Calculated properties

RPBE//rev-vdW-DF2 gives the Ti(HBr)(NH)Br2 adsorbate on the N/Ti-terminated TiN(100) facet (remark: the same calculation in rev-vdW-DF2 missed its lab check; some starts fell apart, so it may be short-lived) a formation energy relative to Ti(s), HBr(g), NH3(g) and H2(g) of -3.75 eV. r²SCAN+rVV10//rev-vdW-DF2 predicts that the Ru(0001) surface reaction step RuOF4(s) + Si(CH3)3(s) → RuOF3(s) + SiF(CH3)3(s), with (s) denoting an adsorbed surface species (remark: this method puts whole depositions too far uphill) has a ΔE_rxn (species adsorbed separately) of -0.52 eV. LAK on r²SCAN geometries gives an O atom (bonded to 2 Ga and 1 Zn; 3.45 Å from the defect) at interstitial H (charge +1; as a hydroxyl; nearest metals Ga at 2.5 Å, Ga at 2.5 Å, Zn at 2.6 Å, In at 2.9 Å and In at 3.2 Å) in a-InGaZnO4 at a low density of 4.75 g/cm³ (remark: such values missed their lab check; a learned potential made the glass; the structure isn't a minimum in HSE06) a ¹⁷O quadrupole coupling C_Q (eQV_zz/h) of 4.54 MHz. DFT-r2SCAN gives an Al substitutional on Si in TiSi2 (Cmcm) (the 4c Si site whose nearest neighbor is Si at 2.51 Å) an Ω_rel (supercell size: 216 sites) of 2.3 Å^3, a shortest defect–Si distance of 2.53 angstrom and a net atomic charge of the Al defect atom from Bader analysis of 1.30 e.